First-principles data

crystal  system  method  remark  isotropic ¹³C hyperfine coupling a [MHz]  axial ¹³C hyperfine coupling b (A∥ = a + 2b) [MHz]
4H-SiC  S-F pair (S(C)–Fᵢ), 4H polytype, charge 0, spin 1/2, on the hexagonal site of C, about Cs symmetry, nucleus: C with 4 Si at 1.84 to 1.88 Å, 1.84 Å from the atom with the most spin  r²SCAN on HSE06 geometries  probably depends on the cell's size; in a test radical the isotropic part was over 25% off the all-electron value  51.9  0.75